DFT results

Formula, Symmetry, Functional, Heat of formation [eV/atom], measured
hexagonal WN, No. 187, LDA, -0.53, "formation enthalpy -24.5 kJ/mol (δ, WC-type, 298 K)"